Computed values

BaAl2GeO6 (R-3); MACE-MPA-0+D3(BJ) (machine-learned potential); K_0 120 GPa
MnPtNi4 (Cmmm); PET-OMat-S (machine-learned potential); K_0 164 GPa
SrNiBr6 (R-3); DFT-HSE06; K_0 21 GPa
Ca-Rh compound Ca2Rh (Pnma); DFT-HSE06; K_0 45 GPa